Calculated properties

Crystal	Symmetry	Method	Formation energy per atom [eV/atom]
BNb₄Si	P4/mcc	PBEsol	-0.60